## MgGeP$_{2}$O$_{8}$(10$\bar{1}$) surface in C2/m, No. 12, top layer O, then 3 O, from the bulk band edges
HSE results
VBM depth below vacuum: 9.7 eV

## BiLuO$_{3}$(100) surface in Pnma, No. 62, top layer 2 O, then BiO, 2 Lu, BiO, 2 O, 2 O and BiO, from the bulk band edges
HSE results
VBM depth below vacuum: 6.4 eV